Simulation summary

According to r²SCAN, SrPbCu4O6 (space group C2/m) has an average bond length from Sr to its 8 closest atoms of 2.642 Å and an average bond length from Pb to its 8 closest atoms of 2.674 Å.
At the r²SCAN level, monoclinic SrPb3Zr4Se12 (space group Pm) shows an average bond length from Sr to its 8 closest atoms of 3.256 Å and an average bond length from Pb to its 8 closest atoms of 3.344 Å.